Calculated properties

When ZnCdAl2Br8 in P1 is calculated with rVV10, the me* is 0.54 m0.

We ran DFT-LDA on CaRh3InGe in P-6m2 and found that its volume is 18 Å^3/atom.